Computed values

Task: estimate the r2SCAN result for Al₅GaSb₆ [P3m1, #156].
Answer: unit-cell parameter a 4.367 Å and c 21.39 Å

Task: estimate the r2SCAN result for N_C (next to 4 Si) in GeSi₃C₃Sn [P3m1, #156] (x_N = 8.33%).
Answer: unit-cell parameter a 3.386 Å, c 11.36 Å, average distance from the impurity site to the 4 nearest atoms 2.021 Å and change in average atomic volume 0.102 %

Q: What does PBEsol give for Se_S in manganese(II) sulfide (MnS) [R3̄m, #166] (sublattice concentration 1/14)?
A: The unit-cell parameter a is 3.585 Å, the c is 8.684 Å, the average distance from the impurity site to the 6 nearest atoms is 2.625 Å and the change in average atomic volume is 1.000 %.

Task: estimate the PBEsol result for Ga_Hg (next to 3 S and 1 Se) in Zn₃Hg₂S₂Se₃ [Cm, #8] (sublattice concentration 1/6).
Answer: unit-cell parameter a 7.000 Å, lattice parameter b 4.042 Å, c 16.76 Å, average distance from the impurity site to the 4 nearest atoms 2.349 Å and change in average atomic volume -0.499 %

Task: estimate the rVV10 result for MnCl3 [P3212] (remark: not the ground state).
Answer: unit-cell parameter a 6.090 Å, c 17.30 Å, density 2.892 g/cm^3, average distance from each atom to its closest neighbor 2.302 Å and average spacing between neighboring layers 5.766 Å

Q: What does r2SCAN give for a (110)-oriented slab of aluminum antimonide (AlSb) (film thickness ~9 Å)?
A: The unit-cell parameter a is 4.372 Å, the lattice parameter b is 6.183 Å, the average distance from each atom to its closest neighbor is 2.658 Å and the distance between the outermost atomic planes is 7.112 Å.

Q: What does PBE give for lithium orthotitanate (Li₄TiO₄) [Cmcm, #63]?
A: The unit-cell parameter a is 7.965 Å, the lattice parameter b is 7.448 Å and the c is 6.172 Å.

Task: estimate the r2SCAN result for Ga substituting for Zn (site 1 of 5) in Zn5SSe2Te2 [Imm2] (10% Ga).
Answer: unit-cell parameter a 4.192 Å, lattice parameter b 4.107 Å, c 28.71 Å, average distance from the impurity site to the 4 nearest atoms 2.545 Å and change in average atomic volume 1.786 %